Compound & Symmetry & Case & Method & Result \\
\hline
Cd2ZnSe3 & P3m1 & (11-20) surface, 4.2 Å film & HISS & valence band maximum below the vacuum level 6.66 eV \\
BaPt2AsSb & P21/m & - & PBEsol & volume per atom 22.1 Å3/atom \\